PBEsol gives MgLu2CoO6 (R-3) a formation energy of -2.59 eV per atom.
GFN1-xTB (tight binding) predicts that Cu7Ge (Fm-3m) has a lowest optical phonon at the zone centre (negative if imaginary) of 56.73 cm⁻¹.